With HSE06, we obtain for a zinc-on-aluminum substitution (ZnAl) (next to 2 P and 2 Sb) in ordered Ga$_{0.75}$Al$_{0.25}$P$_{0.875}$Sb$_{0.125}$ in P1 (1 of 4 replaced) (remark: doubtful) a substitution energy of 0.8 eV.
With LDA, we obtain for a ruthenium-on-aluminum substitution (RuAl) in delafossite silver aluminate in R$\bar{3}$m (1 of 7 replaced) a net spin moment of the cell of 1 μB and a largest spin moment on one atom of 0.771 μB.
With MACE-MPA-0 (machine-learned potential), we obtain for CoPdGe2Si2 in R3m a bulk modulus of 129 GPa.
With MS0, we obtain for a thin (001)-oriented layer of Rh$_{3}$Ti$_{2}$ (thickness of about 8 Å, with substitution of the outermost Rh by Ir) a density of states within about 0.2 eV of the Fermi level of 0.947 states/eV per atom.
Calculations on a neutral lanthanum vacancy (VLa) in Ga$_{3}$La$_{2}$PdZn$_{4}$ in P$\bar{4}$m2 (30-atom supercell, elemental reference states) with rev-vdW-DF2 (remark: doubtful: it includes the strain energy of another functional's geometry) yield a formation energy of 3.9 eV.
Calculations on the (110) face of AgInY$_{4}$ in P4/mmm (thickness t = 10.0 Å) with LDA (remark: doubtful: it includes the strain energy of another functional's geometry) yield a surface energy of 1.1 J/m².
Calculations on the (101) surface of Ti3FeIr2 in P4/mmm (8.4 Å film) with r2SCAN+rVV10 (remark: doubtful) yield a density of states within about 0.2 eV of the Fermi level of 0.646 states/eV per atom.
Calculations on the (110) face of Rb$_{2}$Se$_{2}$Te in Cmc2$_{1}$ (thickness t = 19.0 Å) with N12-SX yield a computed band gap of 1.8 eV.